Calculated properties

3C-SiC, Y(Si) | r2SCAN with HSE06 band edges (remark: less sure for a partly filled d or f shell; this method missed its lab check) | transition level ε(0/-1) measured from the VBM 1.14 eV | transition level ε(0/-1) measured down from the CBM 1.09 eV
Si, In(Si) | r2SCAN with HSE06 band edges (remark: this method missed its lab check) | transition level ε(0/-1) measured from the VBM 0.23 eV | transition level ε(0/-1) measured down from the CBM 0.91 eV; vs lab value: Si (diamond, Fd-3m): defect level above the valence band 0.16 eV (for In, acceptor)
cubic diamond (C), Cᵢ-Cᵢ, in its lowest form at each charge | DD-r2SCAN | transition level ε(+1/0) measured from the VBM 0.35 eV | dε(+1/0)/dP, referenced to the VBM 2 meV/GPa | d(E_C − E_T)/dp, +1/0 level 4 meV/GPa
beta-Ga₂O₃, Coᵢ | DD-RSH-CAM (remark: a lower state may be missing; less sure for a partly filled d or f shell; the host's gap may be too wide; this method missed its lab check) | transition level ε(+3/+2) measured from the VBM 2.35 eV | transition level ε(+3/+2) measured down from the CBM 3.39 eV | transition level ε(+2/+1) measured from the VBM 5.14 eV | transition level ε(+2/+1) measured down from the CBM 0.60 eV
amorphous InGaZnO₄ with one O atom replaced by N, at an O site originally bonded to Ga at 1.89 Å, Zn at 1.95 Å, In at 2.12 Å | r²SCAN (remark: a learned potential made the glass; not checked against measurements, and a related check on crystals missed; one site in one model; includes a lasting rearrangement of the glass) | transition level ε(+1/-1) measured from the VBM 0.57 eV
α-quartz SiO₂ (#154), Sb(Si), net spin 1 μB at charge 0 and 0 μB at charge -1, in a metastable form at charge 0 | r²SCAN (remark: this method missed its lab check) | transition level ε(0/-1) measured from the VBM 3.28 eV | transition level ε(0/-1) measured down from the CBM 3.33 eV
Sn on W's site beside a vacancy of Se in free-standing monolayer 2H-WSe2 | dielectric-dependent range-separated hybrid r2SCAN (remark: such values missed their lab check) | transition level ε(+1/0) measured from the VBM 0.41 eV | transition level ε(+1/0) measured down from the CBM 2.17 eV | (+1/0) charge transition level relative to the vacuum level -5.36 eV | transition level ε(0/-1) measured from the VBM 1.28 eV | transition level ε(0/-1) measured down from the CBM 1.30 eV | (0/-1) charge transition level relative to the vacuum level -4.49 eV
AlSb, Niᵢ | HSE06 (remark: a lower state may be missing; spin-orbit coupling matters here, and is left out; less sure for a partly filled d or f shell; a charge may not be stable; this method missed its lab check) | transition level ε(0/-2) measured from the VBM 1.62 eV | transition level ε(0/-2) measured down from the CBM 0.13 eV
β-Si3N4 (P63/m), Sn on Si's site, net spin 1 μB at charge -1 and 0 μB at charge -2 | r²SCAN (remark: one charge is never the lowest (negative U); it has rearranged away from the named sites; this method missed its lab check) | transition level ε(-1/-2) measured from the VBM 2.63 eV | transition level ε(-1/-2) measured down from the CBM 2.36 eV
AlN, S(N), in its lowest form at each charge | HSE06 (remark: not checked against measurements) | transition level ε(+1/0) measured from the VBM 5.28 eV | dε(+1/0)/dP, referenced to the VBM 15 meV/GPa | d(E_C − E_T)/dp, +1/0 level 29 meV/GPa
Ti_W + H adatom pair in a suspended 2H-WS₂ monolayer | rev-vdW-DF2 (remark: depends on the cell's size; the same atoms are lower as another defect; such values missed their lab check) | transition level ε(+1/0) measured from the VBM -0.23 eV | transition level ε(+1/0) measured down from the CBM 2.09 eV | (+1/0) charge transition level relative to the vacuum level -6.16 eV
interstitial Cu in amorphous Si₃N₄, mean over cells' lowest sites | PBEsol on r2SCAN geometries (remark: not checked against measurements; a learned potential made the glass; the guest binds to a flaw of the glass in some cells; inside a band) | transition level ε(+2/+1) measured from the VBM -0.25 eV
As on Se's site in free-standing monolayer 1T-ZrSe2 | dielectric-dependent range-separated hybrid r2SCAN (remark: a shallow level, mostly set by the cell's size; depends on the cell's size; one charge is never the lowest in HSE06 (negative U); such values missed their lab check) | transition level ε(0/-1) measured from the VBM 0.54 eV | transition level ε(0/-1) measured down from the CBM 1.28 eV | (0/-1) charge transition level relative to the vacuum level -5.96 eV
rutile SnO₂, Taᵢ | r2SCAN with HSE06 band edges + a hydrogenic model with r2SCAN's band mass (remark: a lower state may be missing; spin-orbit coupling matters here, and is left out; less sure for a partly filled d or f shell; an unsure finite-size correction; the host's gap may be too narrow) | transition level ε(+3/+2) measured from the VBM 2.63 eV | transition level ε(+3/+2) measured down from the CBM 0.22 eV
GeAsSe (#52), Coᵢ | G₀W₀@r2SCAN + r2SCAN+rVV10 relaxation energies (remark: a lower state may be missing; less sure for a partly filled d or f shell; a charge may not be stable; not converged with the cell's size; not checked against measurements) | transition level ε(0/-1) measured from the VBM 1.90 eV
extra Se atom on the surface of free-standing puckered monolayer GeSe | r2SCAN+rVV10 (remark: an unsure charge correction; such values missed their lab check) | transition level ε(0/-2) measured from the VBM 1.45 eV | transition level ε(0/-2) measured down from the CBM 0.16 eV | (0/-2) charge transition level relative to the vacuum level -3.54 eV
cubic BN, Zn on B's site, in its lowest form at each charge | DD-r2SCAN (remark: not checked against measurements) | transition level ε(+1/0) measured from the VBM 0.38 eV | dε(+1/0)/dP, referenced to the VBM 0 meV/GPa | d(E_C − E_T)/dp, +1/0 level 3 meV/GPa
GaN, As(Ga), in its lowest form at each charge | HSE06 (remark: not checked against measurements) | transition level ε(+2/0) measured from the VBM 2.73 eV | dε(+2/0)/dP, referenced to the VBM 17 meV/GPa | d(E_C − E_T)/dp, +2/0 level 21 meV/GPa
rhombohedral Sb₂Te₃ (#166), Mg(Sb) | HSE06 + a hydrogenic model with r2SCAN's band mass (remark: an unsure finite-size correction; spin-orbit coupling matters here, and is left out; this method missed its lab check) | transition level ε(0/-1) measured from the VBM 0.00 eV | transition level ε(0/-1) measured down from the CBM 0.43 eV
adatom of Se on the Se face on free-standing monolayer WSSe (Janus 2H) | HSE06 (remark: such values missed their lab check) | transition level ε(0/-1) measured from the VBM 2.31 eV | transition level ε(0/-1) measured down from the CBM -0.07 eV | (0/-1) charge transition level relative to the vacuum level -3.51 eV
InAl₇N₈ (#8), Sb(Al), an ordered alloy, on the 2a site with 4 N neighbours at a mean 1.91 Å | DD-RSH-CAM (remark: a charge may not be stable) | transition level ε(+2/+1) measured from the VBM 3.33 eV | transition level ε(+2/+1) measured down from the CBM 1.89 eV | transition level ε(+1/0) measured from the VBM 3.42 eV | transition level ε(+1/0) measured down from the CBM 1.81 eV | transition level ε(0/-1) measured from the VBM 4.96 eV | transition level ε(0/-1) measured down from the CBM 0.27 eV
cubic BAs (#216), Cl(As) | HSE06 | transition level ε(+2/+1) measured from the VBM 0.43 eV | transition level ε(+2/+1) measured down from the CBM 1.39 eV | transition level ε(+1/0) measured from the VBM 0.77 eV | transition level ε(+1/0) measured down from the CBM 1.05 eV
hexagonal La₂O₃ (#164), C(O), in its lowest form at each charge | DD-r2SCAN (remark: not checked against measurements) | transition level ε(-1/-2) measured from the VBM 4.26 eV | dε(-1/-2)/dP, referenced to the VBM 22 meV/GPa | d(E_C − E_T)/dp, -1/-2 level -19 meV/GPa
zinc-blende GeSi (#216), Sr(Si) | DD-RSH-CAM (remark: not converged with the cell's size) | transition level ε(+1/0) measured from the VBM 0.21 eV | transition level ε(+1/0) measured down from the CBM 0.80 eV